Simulation summary

Formula	Symmetry	System	Functional	Remark	net spin moment [μ_B/atom]
tetragonal Ni₄Co₃	I4/mmm	uniaxial strain ∥ [001]: +1.6%	r²SCAN	-	1.17
rhombohedral In₄Ir₂Mn	R-3m	-	GGA-PBEsol	not the ground state	0.48
Y2CoPt3Si4	P-4m2	-	r²SCAN	-	0.10
rhombohedral TiAl₂MnO₆	R3	ε_biax = -1% in the (0001) plane	HSE	not the ground state	0.50